Simulation summary

When Ba3FeO4 (P63/m) is calculated with DFT-HSE06, the calculated least direct gap is 3.22 eV and the density is 5.61 g/cm³. We ran DFT-PBE on Mn2NCl (R-3m, rhombohedral) and found that its calculated band gap is 1.01 eV. We ran DFT-r2SCAN on ScGa(BO3)2 (R-3) and found that its density is 4.16 g/cm³, its energy above competing phases is -1 meV/atom and its cohesive energy is 6.44 eV/atom. When TlCrCl3 (P3_121, trigonal) is calculated with r²SCAN+U, the calculated least direct gap is 0.44 eV. We ran DFT-PBE on Mn3Fe2Si3 (P6_3/mcm, hexagonal) and found that its volume is 11.6 Å³/atom. We ran DFT-r2SCAN on HBO (I41md) and found that its volume is 7.4 Å³/atom. We ran r²SCAN+rVV10 on BaMnZnAs2 (P4/nmm, tetragonal) and found that its net magnetic moment is 0.00 μB/atom. When NbVO3(OH) (P2_1, monoclinic) is calculated with r²SCAN+rVV10, the volume is 9.8 Å³/atom.